Simulation summary

With rev-vdW-DF2 on r2SCAN+rVV10 geometries, we obtain for single Ar atom on free-standing 1H-WSe2 (monolayer), two Se vacancies, one per face, at the shortest possible distance (remark: r2SCAN+rVV10 missed its lab check on the few such cases measured; bonds of the sheet break open; new bonds form within the sheet; partly strain, at r2SCAN+rVV10's lattice constant) an energy relative to the free gas (at the transition state for passing through) of 5.55 eV and a barrier to pass through the sheet from its physisorption well of 5.69 eV.